Simulation summary

B2GP-PLYP-D3(BJ)//ωB97X-D3(BJ) run on O-atom loss on electron ionization of gaseous CrOCl3 (products: CrCl3⁺ + O + 2 e⁻) (remark: not checked against measurements; spin-contaminated) finished: thermodynamic threshold energy at 0 K = 13.67 eV
ωB97M-V//ωB97X-D3(BJ) run on gas-phase ion-pair dissociation e⁻ + CHI2 → CI2⁺ + H⁻ + e⁻ (remark: not checked against measurements) finished: thermodynamic threshold energy at 0 K = 11.35 eV
B2GP-PLYP-D3(BJ)//ωB97X-D3(BJ) run on fragmentation of a free WBr molecule into atomic tungsten and the Br⁻ anion upon electron capture (remark: not checked against measurements; a ground state's spin is unsure) finished: thermodynamic threshold energy at 0 K = 0.52 eV
CCSD(T)//ωB97X-D3(BJ) run on the gas-phase dissociative ionization e⁻ + SnHF2 → SnF2 + H⁺ + 2 e⁻ (remark: not checked against measurements) finished: thermodynamic threshold energy at 0 K = 14.38 eV
PBE0-D3(BJ)//ωB97X-D3(BJ) run on gas-phase dissociative electron attachment e⁻ + P(vinyl)2 → P(vinyl) + C2H3⁻ (remark: not checked against measurements) finished: thermodynamic threshold energy at 0 K = 2.75 eV
ωB97M-V//ωB97X-D3(BJ) run on the gas-phase dissociative ionization e⁻ + SeH(OiPr) → Se(OiPr)⁺ + H + 2 e⁻ (remark: not checked against measurements) finished: thermodynamic threshold energy at 0 K = 11.29 eV
PBE0-D3(BJ)//ωB97X-D3(BJ) run on gas-phase dissociative electron attachment e⁻ + SnMe3(GeH3) → SnMe3 + GeH3⁻ (remark: not checked against measurements) finished: thermodynamic threshold energy at 0 K = 1.19 eV
r2SCAN-D4//ωB97X-D3(BJ) run on F-atom loss on electron ionization of gaseous GaFBr (products: GaBr⁺ + F + 2 e⁻) (remark: not checked against measurements) finished: thermodynamic threshold energy at 0 K = 12.88 eV
B2GP-PLYP-D3(BJ)//ωB97X-D3(BJ) run on gas-phase dissociative ionization e⁻ + AsCl2(NHMe) → AsCl2 + NHMe⁺ (rearranged) + 2 e⁻ (remark: not checked against measurements) finished: thermodynamic threshold energy at 0 K = 8.74 eV
ωB97M-V//ωB97X-D3(BJ) run on electron-attachment-induced fragmentation of vapor-phase CrO2F2 into CrOF2⁻ and neutral O (remark: not checked against measurements; unsure, as CCSD(T) disagrees; the double hybrid and the other functionals disagree) finished: thermodynamic threshold energy at 0 K = 0.98 eV
B2GP-PLYP-D3(BJ)//ωB97X-D3(BJ) run on gas-phase dissociative electron attachment e⁻ + SiMeCl3 → SiCl3 + CH3⁻ (remark: not checked against measurements) finished: thermodynamic threshold energy at 0 K = 3.97 eV
ωB97M-V//ωB97X-D3(BJ) run on gas-phase ion-pair formation e⁻ + Zn(OH)(hfac) → Zn(OH)⁺ + hfac⁻ + e⁻, hfac: hexafluoroacetylacetonato (remark: not checked against measurements) finished: thermodynamic threshold energy at 0 K = 8.90 eV
B2GP-PLYP-D3(BJ)//ωB97X-D3(BJ) run on fragmentation of a free WO molecule into atomic tungsten and the O⁻ anion upon electron capture (remark: not checked against measurements; includes a large, rough spin-orbit shift; a ground state's spin is unsure) finished: thermodynamic threshold energy at 0 K = 6.26 eV
PBE0-D3(BJ)//ωB97X-D3(BJ) run on gas-phase ion-pair formation e⁻ + Ru(allyl)Cl(CO)3 → Ru(allyl)(CO)3⁺ + Cl⁻ + e⁻ (remark: not checked against measurements) finished: thermodynamic threshold energy at 0 K = 6.70 eV
r2SCAN-D4//ωB97X-D3(BJ) run on gas-phase dissociative electron attachment e⁻ + Ru(CO)4(CNMe) → Ru(CO)4⁻ + CNMe, CNMe: methyl isocyanide (remark: not checked against measurements) finished: thermodynamic threshold energy at 0 K = -0.38 eV
PBE0-D3(BJ)//ωB97X-D3(BJ) run on O-atom loss on electron ionization of gaseous VO2Cl (products: VOCl⁺ + O + 2 e⁻) (remark: not checked against measurements) finished: thermodynamic threshold energy at 0 K = 13.88 eV
B2GP-PLYP-D3(BJ)//ωB97X-D3(BJ) run on dissociative ionization of gaseous SiH2FBr into SiH2F + Br⁺ + 2 e⁻ by electron impact (remark: not checked against measurements) finished: thermodynamic threshold energy at 0 K = 15.75 eV
r2SCAN-D4//ωB97X-D3(BJ) run on gas-phase electron-impact dissociative ionization LuCl + e⁻ → Lu⁺ + Cl + 2e⁻ (remark: not checked against measurements) finished: thermodynamic threshold energy at 0 K = 11.37 eV
ωB97M-V//ωB97X-D3(BJ) run on gas-phase dissociative electron attachment e⁻ + InMe(SMe) → InMe + SMe⁻ (remark: not checked against measurements) finished: thermodynamic threshold energy at 0 K = -0.25 eV
ωB97M-V//ωB97X-D3(BJ) run on gas-phase ion-pair dissociation e⁻ + GeH3(NiPr2) → GeH2(NiPr2)⁺ + H⁻ + e⁻ (remark: not checked against measurements) finished: thermodynamic threshold energy at 0 K = 8.73 eV
PBE0-D3(BJ)//ωB97X-D3(BJ) run on gas-phase ion-pair dissociation e⁻ + CCl2BrI → CCl2I⁺ + Br⁻ + e⁻ (remark: not checked against measurements) finished: thermodynamic threshold energy at 0 K = 6.69 eV
B2GP-PLYP-D3(BJ)//ωB97X-D3(BJ) run on gas-phase dissociative electron attachment e⁻ + In(C5Me5)Me → In(C5Me5)⁻ + CH3 (remark: not checked against measurements) finished: thermodynamic threshold energy at 0 K = 0.44 eV
B2GP-PLYP-D3(BJ)//ωB97X-D3(BJ) run on gas-phase dissociative ionization e⁻ + Al(OEt) → Al⁺ + OEt + 2 e⁻ (remark: not checked against measurements; a structure keeps a stray imaginary mode) finished: thermodynamic threshold energy at 0 K = 10.92 eV
ωB97M-V//ωB97X-D3(BJ) run on gas-phase ion-pair formation e⁻ + WMe4 → WMe3⁺ + CH3⁻ + e⁻ (remark: not checked against measurements; a ground state's spin is unsure) finished: thermodynamic threshold energy at 0 K = 9.87 eV